Simulation summary

Compound  Space group  Theory  Result
Ga1 Se2 Tl1  I4/mcm  r²SCAN+rVV10  density-of-states mass of the electrons 0.377 mₑ; electron mass in the lightest direction 0.265 mₑ; electron mass in the heaviest direction 0.468 mₑ; electrons' distance to the next band at their edge 2.13 eV; density-of-states mass of the holes 1.125 mₑ; hole mass in the lightest direction 0.401 mₑ
Ag3TeSe3Cl  R3m  r²SCAN+rVV10  density-of-states mass of the electrons 0.85 mₑ; electron mass in the lightest direction 0.39 mₑ; electron mass in the heaviest direction 1.05 mₑ; electrons' distance to the next band at their edge 0.75 eV; density-of-states mass of the holes 0.72 mₑ; hole mass in the lightest direction 0.77 mₑ
Ga2 In1 Lu1 O6  Ibca  r2SCAN  density-of-states mass of the electrons 0.30 mₑ; electron mass in the lightest direction 0.29 mₑ; electron mass in the heaviest direction 0.31 mₑ; electrons' distance to the next band at their edge 2.02 eV; density-of-states mass of the holes 3.72 mₑ; hole mass in the lightest direction 3.51 mₑ
Ba4 O12 Ta2 Ti1 Zn1  P4/mmm  r2SCAN  density-of-states mass of the electrons 1.67 mₑ; electron mass in the lightest direction 0.43 mₑ; electrons' distance to the next band at their edge 0.82 eV; density-of-states mass of the holes 3.02 mₑ; hole mass in the lightest direction 0.57 mₑ; hole mass in the heaviest direction 15.66 mₑ
Ba4 Bi2 O1  I4mm  r²SCAN+rVV10  density-of-states mass of the electrons 0.28 mₑ; electron mass in the lightest direction 0.18 mₑ; electron mass in the heaviest direction 0.89 mₑ; electrons' distance to the next band at their edge 0.36 eV; density-of-states mass of the holes 0.85 mₑ; hole mass in the lightest direction 0.22 mₑ
chalcopyrite CuFeS2  -  r2SCAN  density-of-states mass of the electrons 1.83 mₑ; electron mass in the lightest direction 1.30 mₑ; electron mass in the heaviest direction 1.82 mₑ; electrons' distance to the next band at their edge 0.27 eV; density-of-states mass of the holes 1.89 mₑ; hole mass in the lightest direction 0.82 mₑ
Ge1 Pt1 Te1  P213  r²SCAN+D4  density-of-states mass of the electrons 2.74 mₑ; electrons' least distance to the next band, among the states near their edge 0.00 eV; electron mass in the lightest direction 0.97 mₑ; electron mass in the heaviest direction 0.97 mₑ; electrons' distance to the next band at their edge 0.02 eV; density-of-states mass of the holes 1.33 mₑ
Ba1 Sn1 Te2  R-3m  r²SCAN+rVV10  density-of-states mass of the electrons 0.36 mₑ; electron mass in the lightest direction 0.21 mₑ; electron mass in the heaviest direction 1.42 mₑ; electrons' distance to the next band at their edge 0.43 eV; density-of-states mass of the holes 0.80 mₑ; hole mass in the lightest direction 0.49 mₑ
γ-LiBO2  -  r2SCAN  density-of-states mass of the electrons 0.54 mₑ; electron mass in the lightest direction 0.47 mₑ; electron mass in the heaviest direction 0.58 mₑ; electrons' distance to the next band at their edge 0.97 eV; density-of-states mass of the holes 4.65 mₑ; hole mass in the lightest direction 1.62 mₑ
Ba2 N3 Ta1  C2/c  r2SCAN  density-of-states mass of the electrons 1.35 mₑ; electron mass in the lightest direction 0.70 mₑ; electron mass in the heaviest direction 1.18 mₑ; electrons' distance to the next band at their edge 0.43 eV; density-of-states mass of the holes 4.98 mₑ; hole mass in the lightest direction 1.94 mₑ
chalcopyrite ZnGeN2  -  r2SCAN  density-of-states mass of the electrons 0.19 mₑ; electron mass in the lightest direction 0.19 mₑ; electron mass in the heaviest direction 0.20 mₑ; electrons' distance to the next band at their edge 1.61 eV; density-of-states mass of the holes 0.94 mₑ; hole mass in the lightest direction 0.61 mₑ
antifluorite K2O  Fm-3m  r2SCAN  density-of-states mass of the electrons 0.418 mₑ; electron mass in the lightest direction 0.424 mₑ; electron mass in the heaviest direction 0.424 mₑ; least vertical distance from the electrons' band to the next, near its edge 3.72 eV; density-of-states mass of the holes 22.644 mₑ; hole mass in the lightest direction 5.517 mₑ